DFT results

When InO8ScW2 (P-3m1, no. 164) is calculated with GGA-PBEsol, the C13 is 18.52 GPa, the C33 is 37.29 GPa, the C44 is 12.40 GPa and the Poisson's ratio from the Hill-averaged bulk and shear moduli is 0.297. We ran HSE on a neutral Mg vacancy (6-fold site) in Mg2Pd (I41/amd) (48-atom cell, Mg-rich) (remark: doubtful: it includes the strain energy of another functional's geometry) and found that its formation energy is 1.68 eV.